Simulation summary

## Sc2Te0.75S2.25 [Fddd], random alloy
r²SCAN+rVV10 results
mixing energy: 38.5 meV/atom
alloy interaction parameter: 0.342 eV per shared site
density ρ: 3.70 g/cm³
departure of the cell volume from Vegard's law (positive if larger): 0.5 %

## Ag2SnTe2Se [Cmc2_1], vanadium incorporated on the Sn sublattice
HSE06 hybrid DFT results
(0/-) thermodynamic transition level above the valence band edge: 0.14 eV
(0/-) thermodynamic transition level below the conduction band edge: 0.40 eV

## orthorhombic CaGeO3 perovskite, O vacancy, defect on 8d at 0.21, 0.54, 0.71, under the growth conditions where it forms most easily
r²SCAN with HSE06 band edges results
formation energy at the VBM for charge state +2: -3.87 eV
formation energy at the VBM for charge state +1: -0.81 eV
formation energy at the VBM for charge state 0: 2.26 eV
formation energy at the VBM for charge state -1: 6.38 eV
formation energy at the VBM for charge state -2: 10.64 eV

## baddeleyite (ZrO2), La-Si pair (La_Zr–Si_Zr)
HSE06 hybrid DFT results
pairing energy for Fermi level in the middle of the gap (> 0 is attractive): 0.68 eV
pairing energy for neutral defects (> 0 is attractive): 1.09 eV

## bixbyite In2O3, diffusion of interstitial C, charge state +4
CCSD(T) embedded in RPA+ results
remark: this method missed its lab check
activation energy for 3D migration: 1.81 eV

## CdSb2 [Pna2_1], (110) face, terminated by Cd over CdSb2
r²SCAN+rVV10 results
surface energy γ: 0.4 J m⁻²

## β-NaFeO2-type MgSiN2, Si self-interstitial
HSE06 hybrid DFT results
(0/-) thermodynamic transition level above the valence band edge: 4.06 eV
(0/-) thermodynamic transition level below the conduction band edge: 1.47 eV
(-/2-) thermodynamic transition level above the valence band edge: 4.24 eV
(-/2-) thermodynamic transition level below the conduction band edge: 1.30 eV

## clinopyroxene CaZnGe2O6 [C2/c], (110) surface, ending in GeO2 over O, from the bulk band edges
r2SCAN meta-GGA results
electron affinity: 4.8 eV

## Ag2(NO3)Br [Pnma], O vacancy, 8d site (0.07, 0.04, 0.62), in equilibrium with the host's decomposition products
r²SCAN with HSE06 band edges results
remark: further charges may be stable; By its imaginary polar vibration the perfect crystal would distort at 0 K, and these numbers are for the undistorted form
defect formation energy E^f for a mid-gap Fermi level: 0.90 eV

## ordered Hg0.5Zn0.5Se [Pna2_1], (010) face, terminated by Se over HgZn, from the bulk band edges
HSE06 hybrid DFT results
electron affinity: 4.8 eV

## ilmenite-type CaSnO3, Ca vacancy
r²SCAN with HSE06 band edges results
number of unpaired spins in charge state +2: 2
number of unpaired spins in charge state +1: 1
number of unpaired spins in charge state 0: 0.00
number of unpaired spins in charge state -1: 1
number of unpaired spins in charge state -2: 0.00

## AgCuIn2S4 [I-4], neutral Cu vacancy, Cu-rich limit
r2SCAN meta-GGA results
E_form: 0.8 eV